In experiments on SrTiO3 (Pm-3m), the formation enthalpy is -1672.4 kJ/mol (298 K).
Task: estimate the GGA-PBE result for cubic SrTiO3 (Pm-3m).
Answer: formation energy -3.12 eV/atom

Task: estimate the PET-OMat-S (machine-learned potential) result for ZnSiH6 (Imma).
Answer: formation energy 0.17 eV/atom

Q: What does GGA-PBEsol give for HfWN2 (P-6m2)?
A: The lowest optical phonon frequency at Γ (imaginary shown as negative) is 98.84 1/cm.

Task: estimate the PET-OMat-S (machine-learned potential) result for NiCu7 (Fm-3m).
Answer: incompressibility 152 GPa

Q: What does PET-OMAD-S (machine-learned potential) give for Sn2CS (P6_3/mmc)?
A: The volume is 17.7 Å3/atom.

Q: What does r2SCAN+D3(BJ) give for CuSnO2 (P4mm)?
A: The near-Fermi-level density of states (DOS, window half-width ≈ 0.2 eV) is 0.371 states/eV per atom and the average v_F is 3.841 10⁵ m/s.

Q: What does PET-OMat-S (machine-learned potential) give for RuNi3GeSi3 (Pm)?
A: The lowest optical phonon frequency at Γ (imaginary shown as negative) is 126.7 1/cm.

Q: What does vdW-DF2 give for HgPbSe2 (P4/mmm)?
A: The Debye temperature Θ_D from the average sound velocity is 158.2 K.